DFT results

LuScS2Br2 [Pmm2] | DFT (r2SCAN) | hole effective mass (harmonic mean over directions): 0.616 m₀
rhombohedral TiBaO₃ [#160] | mBJ | electron band mass: 2.40 m₀; vs experiment: TiBaO3 (P4mm): electron mass 6.5 m_e (n-type)
Ca2MgCu4 [I4/mcm], (101) surface, 6.0 Å film | hybrid DFT (HSE06) | electron work function: 3.38 eV
SnSb₃Te₆ [#8], free-standing 2D crystal, 1L | r²SCAN+D3(BJ) | DOS within ~0.2 eV of EF: 0.368 states/eV per atom
ordered ZrFe₄Si₀.₅Ge₁.₅ [#38] | rVV10 (remark: doubtful: it includes the strain energy of another functional's geometry) | formation energy per atom: -0.25 eV atom⁻¹
Cu₃Au (1 0 0) [#139], 7.4 Å thick layer | r²SCAN+SOC | calculated energy gap: 0.00 eV; vs experiment: bulk Cu3Au (Fm-3m): band gap 0 eV (a metal, no gap)
Zn₂Pt₂Ba [#139] | DFT (r2SCAN) | lattice parameter a: 4.367 Å | lattice constant c: 10.96 Å
In₂PdIrBa [#129] | hybrid DFT (HSE06) (remark: doubtful: it includes the strain energy of another functional's geometry) | formation energy per atom: -0.52 eV atom⁻¹
ZnY₂Ge [#12] | DFT-PBEsol | DOS within ~0.4 eV of EF: 0.538 states/eV per atom
Mg₆Ba₂Ge₃ [#157], point defect Nᵢ⁰, supercell of 33 atoms | hybrid DFT (HSE06) | DOS within ~0.4 eV of EF: 0.295 states/eV per atom
MoCs₂Cl₄Br₂ [#139], point defect Rb_{Cs}, 1 out of 8 | DFT-PBEsol | DOS within ~0.4 eV of EF: 0.426 states/eV per atom | spin polarization ratio near the Fermi energy: 99.56 % | total magnetization of the cell: 8 μB | largest on-site spin moment: 1.424 μB
Pt₃CaP [#107] | HSEsol+SOC | calculated energy gap: 0.00 eV; vs experiment: Pt3CaP (antiperovskite-based tetragonal, P4/nmm): band gap 0 eV (a metal, no gap)
Sc2SbSe [R-3m] | MACE-MPA-0 (machine-learned potential) | atomic volume: 23.0 A^3/atom
Hf2CoAl3 [P63/mmc], neutral B interstitial, 36-atom cell | DFT-PBEsol | DOS within ~0.4 eV of EF: 0.802 states/eV per atom | total magnetization of the cell: 0.000 μB | largest on-site spin moment: 0.000 μB
BiSb3Se6 [P21/m], (010) surface, 8.0 Å film | MACE-MPA-0 (machine-learned potential) | E_surf: 0.15 J m-2
PtSnGe (1 1 0) [#216], 11.0 Å thick layer | DFT (r2SCAN) (remark: doubtful) | DOS within ~0.2 eV of EF: 0.374 states/eV per atom
Ge₃As₂P [#12], free-standing 2D crystal, thickness of 2 layers | rVV10 | cleaving energy: 0.48 J m-2
InBa₂SbO₆ [#225] | hybrid DFT (HSE06) | calculated largest Eg near the Fermi energy: 2.556 eV | calculated gap between the highest occupied and lowest unoccupied levels: 2.556 eV
Al₃La₉O₂ [#164], point defect C_{O}, 1 out of 4 | r²SCAN+D3(BJ)-ATM | substitution energy: 5.14 eV
AgLaMgCa [#99], point defect In_{Mg}, 1 out of 8 | HSE12s | DOS within ~0.4 eV of EF: 0.722 states/eV per atom
ordered In₀.₅Ga₀.₅Te₀.₅S₀.₅ [#6] | vdW-DF2 | energy relative to the composition-weighted average of Ga₂TeS and In₂TeS in their R3m forms: 11.55 meV/atom
ordered Na₀.₅Li₁.₅MnBr₂Cl₂ [#6] | DFT-PBEsol | atomic volume: 22.2 A^3/atom
In₂MgPo₄ (1 0 1) [#121], 5.7 Å thick layer | hybrid DFT (HSE06) | electron affinity: 4.19 eV
CoTaSi [#216], point defect Hf_{Ta}, 1 out of 8 | DFT (r2SCAN) | substitution energy: 0.40 eV